Simulation summary

binary-encounter-Bethe (BEB) theory on Hartree-Fock orbitals with an ωB97M-V threshold gives gaseous SiF3(NEt2) (name: (diethylamino)trifluorosilane) (remark: this method missed its lab check) a maximum total EI cross section of 16.6 Å².
binary-encounter-Bethe (BEB) theory on G0W0 levels//ωB97X-D3(BJ) gives gaseous TiCl4(OMe2) (name: tetrachloro(dimethyl ether)titanium) (remark: not checked against measurements) a maximum total EI cross section of 25.0 Å² and an electron energy at the peak of the ionisation cross section of 73 eV.
binary-encounter-Bethe (BEB) theory on Hartree-Fock orbitals with an ωB97M-V threshold predicts that gaseous TiF2Cl (name: chlorodifluorotitanium) (remark: not checked against measurements) has a maximum total EI cross section of 7.67 Å² and an electron energy at the peak of the ionisation cross section of 94 eV.
binary-encounter-Bethe (BEB) theory on G0W0 levels//ωB97X-D3(BJ) gives gaseous MoI4 (name: molybdenum tetraiodide) (remark: not checked against measurements) a maximum total EI cross section of 27.7 Å² and an electron energy at the peak of the ionisation cross section of 54 eV.
binary-encounter-Bethe (BEB) theory on Hartree-Fock orbitals with an ωB97M-V threshold gives gaseous GaH3(PMe3) (name: trihydrido(trimethylphosphine)gallium) (remark: this method missed its lab check) a maximum total EI cross section of 16.0 Å².
binary-encounter-Bethe (BEB) theory on Hartree-Fock orbitals with an ωB97M-V threshold predicts that gaseous InMe2(StBu) (name: (tert-butanethiolato)dimethylindium) (remark: this method missed its lab check) has a maximum total EI cross section of 24.4 Å².
binary-encounter-Bethe (BEB) theory on G0W0 levels//ωB97X-D3(BJ) gives gaseous AsFCl2 (name: dichlorofluoroarsine) (remark: this method missed its lab check) a maximum total EI cross section of 10.9 Å².
binary-encounter-Bethe (BEB) theory on G0W0 levels//ωB97X-D3(BJ) gives gaseous Al(SiH3)Cl2 (name: dichloro(silyl)aluminium) (remark: this method missed its lab check) a maximum total EI cross section of 14.2 Å².